Simulation summary

[r2SCAN+rVV10] Mg4ZnSe5 (Cmc21), temperature: 300: κL along the highest-κ direction at 300 K (r2SCAN, BTE) = 13.00 W/(m K), mean κ_lat at 300 K with no phonon–isotope scattering (r2SCAN phonon BTE) = 11.88 W/(m K), four-phonon contribution to the total scattering rate of heat-carrying phonons at 300 K (BTE, r2SCAN) = 15.2 %, phonon MFP at 50% of cumulative κL at 300 K from the Boltzmann transport equation with r2SCAN = 105.2 nm, r2SCAN-BTE κl ∥ a at 300 K = 9.86 W/(m K), b-axis κl at T = 300 K obtained by solving the BTE with the r²SCAN functional = 11.07 W/(m K)
[r2SCAN] cubic ordered Ba₀.₂₅Sr₀.₇₅O (Pm3̄m, no. 221): κL along the highest-κ direction at 300 K (r2SCAN, BTE) = 4.01 W/(m K)
[r2SCAN] AgZn2InTe4 (I-42m): κL along the highest-κ direction at 300 K (r2SCAN, BTE) = 3.85 W/(m K)
[r2SCAN+rVV10] monoclinic Ca2 Cd1 Se3 (Cc, no. 9): κL along the highest-κ direction at 300 K (r2SCAN, BTE) = 1.91 W/(m K)
[r2SCAN] monoclinic ordered In₀.₇₅Ga₀.₂₅N (Cm, no. 8): κL along the highest-κ direction at 300 K (r2SCAN, BTE) = 63.10 W/(m K)
[r2SCAN] LaGeBO₅ stillwellite (P3₁, no. 144): κL along the highest-κ direction at 300 K (r2SCAN, BTE) = 4.84 W/(m K)
[r2SCAN+rVV10] chalcopyrite-type ZnSiP₂: κL along the highest-κ direction at 300 K (r2SCAN, BTE) = 28.83 W/(m K)
[r2SCAN] tetragonal Cu1 In3 P2 Te2 (P4̄m2, no. 115): κL along the highest-κ direction at 300 K (r2SCAN, BTE) = 12.97 W/(m K)
[r2SCAN+rVV10] tetragonal ordered Mg₀.₄Cd₀.₆Te₀.₂S₀.₈ (I4̄m2, no. 119): κL along the highest-κ direction at 300 K (r2SCAN, BTE) = 5.04 W/(m K)
[r2SCAN] tetragonal Bi1 Ga2 S4 (P4/nnc, no. 126): κL along the highest-κ direction at 300 K (r2SCAN, BTE) = 7.33 W/(m K)
[r2SCAN] triclinic O4 Sb1 Ti1 (P1̄, no. 2): κL along the highest-κ direction at 300 K (r2SCAN, BTE) = 3.04 W/(m K)
[r2SCAN+rVV10] monoclinic Cu1 Te2 Y1 (P2/m, no. 10): κL along the highest-κ direction at 300 K (r2SCAN, BTE) = 2.86 W/(m K)
[r2SCAN] cubic Os1 Sn1 (P2₁3, no. 198): κL along the highest-κ direction at 300 K (r2SCAN, BTE) = 3.41 W/(m K), ratio of polycrystalline to single-crystal lattice thermal conductivity for 50 nm grains at 300 K in r2SCAN = 63.4 %
[r2SCAN] tetragonal Ag2 S4 Si1 Zn1 (I4̄, no. 82): κL along the highest-κ direction at 300 K (r2SCAN, BTE) = 0.82 W/(m K)
[r2SCAN+rVV10] trigonal C2 Na2 Pt1 (P3̄m1, no. 164): κL along the highest-κ direction at 300 K (r2SCAN, BTE) = 22.79 W/(m K)
[r2SCAN] orthorhombic Mg2 Te3 Zn1 (Cmc2₁, no. 36), temperature: 300: κL along the highest-κ direction at 300 K (r2SCAN, BTE) = 10.81 W/(m K), mean κ_lat at 300 K with no phonon–isotope scattering (r2SCAN phonon BTE) = 10.02 W/(m K), four-phonon contribution to the total scattering rate of heat-carrying phonons at 300 K (BTE, r2SCAN) = 17.4 %, phonon MFP at 50% of cumulative κL at 300 K from the Boltzmann transport equation with r2SCAN = 196.9 nm, r2SCAN-BTE κl ∥ a at 300 K = 8.72 W/(m K), b-axis κl at T = 300 K obtained by solving the BTE with the r²SCAN functional = 9.58 W/(m K)
[r2SCAN+rVV10] Pb2P2Se6 (P21/c): κL along the highest-κ direction at 300 K (r2SCAN, BTE) = 0.41 W/(m K)
[r2SCAN+rVV10] cubic Al4 As1 Bi3 (P4̄3m, no. 215): κL along the highest-κ direction at 300 K (r2SCAN, BTE) = 17.81 W/(m K)
[r2SCAN] monoclinic La1 O4 P1 (P2₁/c, no. 14): κL along the highest-κ direction at 300 K (r2SCAN, BTE) = 4.33 W/(m K)
[r2SCAN] CuGaTeSe (Pmm2), temperature: 300 (remark: without scattering by electrons): κL along the highest-κ direction at 300 K (r2SCAN, BTE) = 10.30 W/(m K), mean κ_lat at 300 K with no phonon–isotope scattering (r2SCAN phonon BTE) = 9.65 W/(m K), r2SCAN-BTE κl ∥ a at 300 K = 10.20 W/(m K), b-axis κl at T = 300 K obtained by solving the BTE with the r²SCAN functional = 10.30 W/(m K), c-axis lattice thermal conductivity at 300 K from the Boltzmann transport equation with r2SCAN = 7.95 W/(m K)
[r2SCAN] monoclinic Cu2 Mg1 S1 Se3 Si1 (Cm, no. 8): κL along the highest-κ direction at 300 K (r2SCAN, BTE) = 4.96 W/(m K), mean κ_lat at 300 K with no phonon–isotope scattering (r2SCAN phonon BTE) = 4.65 W/(m K), four-phonon contribution to the total scattering rate of heat-carrying phonons at 300 K (BTE, r2SCAN) = 12.9 %, phonon MFP at 50% of cumulative κL at 300 K from the Boltzmann transport equation with r2SCAN = 148.6 nm, r2SCAN-BTE κl ∥ a at 300 K = 4.94 W/(m K), b-axis κl at T = 300 K obtained by solving the BTE with the r²SCAN functional = 4.46 W/(m K)
[r2SCAN] Cd2HfO4 (C2/m): κL along the highest-κ direction at 300 K (r2SCAN, BTE) = 7.63 W/(m K)
[r2SCAN+rVV10] rhombohedral As4 Ga4 Hg1 S1 (R3m, no. 160): κL along the highest-κ direction at 300 K (r2SCAN, BTE) = 7.88 W/(m K)
[r2SCAN] Zn2Ge3O8 (P4332): κL along the highest-κ direction at 300 K (r2SCAN, BTE) = 10.96 W/(m K)
[r2SCAN] hexagonal Be1 Li1 Sb1 (P6₃mc, no. 186): κL along the highest-κ direction at 300 K (r2SCAN, BTE) = 10.53 W/(m K), r2SCAN gain in phonon thermal conductivity at 300 K with all elements monoisotopic = 1.8 %
[r2SCAN+rVV10] Cu2CdSnSeS3 (Cm): κL along the highest-κ direction at 300 K (r2SCAN, BTE) = 5.67 W/(m K)
[r2SCAN] Na3BP2 (P21/c): κL along the highest-κ direction at 300 K (r2SCAN, BTE) = 1.19 W/(m K)
[r2SCAN] cubic La2 O7 Pt2 (Fd3̄m, no. 227), temperature: 300: κL along the highest-κ direction at 300 K (r2SCAN, BTE) = 12.40 W/(m K), mean κ_lat at 300 K with no phonon–isotope scattering (r2SCAN phonon BTE) = 12.45 W/(m K), four-phonon contribution to the total scattering rate of heat-carrying phonons at 300 K (BTE, r2SCAN) = 4.8 %, phonon MFP at 50% of cumulative κL at 300 K from the Boltzmann transport equation with r2SCAN = 138.4 nm, r2SCAN-BTE κl ∥ a at 300 K = 12.40 W/(m K), b-axis κl at T = 300 K obtained by solving the BTE with the r²SCAN functional = 12.40 W/(m K)
[r2SCAN+rVV10] tetragonal Ag2 Si1 Te4 Zn1 (I4̄, no. 82), temperature: 300: κL along the highest-κ direction at 300 K (r2SCAN, BTE) = 1.06 W/(m K), mean κ_lat at 300 K with no phonon–isotope scattering (r2SCAN phonon BTE) = 1.05 W/(m K), four-phonon contribution to the total scattering rate of heat-carrying phonons at 300 K (BTE, r2SCAN) = 25.8 %, phonon MFP at 50% of cumulative κL at 300 K from the Boltzmann transport equation with r2SCAN = 40.1 nm, r2SCAN-BTE κl ∥ a at 300 K = 1.06 W/(m K), b-axis κl at T = 300 K obtained by solving the BTE with the r²SCAN functional = 1.06 W/(m K)
[r2SCAN] cubic Ag1 Al4 Ga1 S8 (F4̄3m, no. 216), temperature: 300: κL along the highest-κ direction at 300 K (r2SCAN, BTE) = 3.04 W/(m K), mean κ_lat at 300 K with no phonon–isotope scattering (r2SCAN phonon BTE) = 3.06 W/(m K), four-phonon contribution to the total scattering rate of heat-carrying phonons at 300 K (BTE, r2SCAN) = 6.2 %, phonon MFP at 50% of cumulative κL at 300 K from the Boltzmann transport equation with r2SCAN = 35.0 nm, r2SCAN-BTE κl ∥ a at 300 K = 3.04 W/(m K), b-axis κl at T = 300 K obtained by solving the BTE with the r²SCAN functional = 3.04 W/(m K)
[r2SCAN] rhombohedral Mg3 O6 W1 (R3̄, no. 148): κL along the highest-κ direction at 300 K (r2SCAN, BTE) = 3.79 W/(m K)
[r2SCAN+rVV10] orthorhombic P4 Rb2 Si1 Zn3 (C222, no. 21): κL along the highest-κ direction at 300 K (r2SCAN, BTE) = 2.26 W/(m K)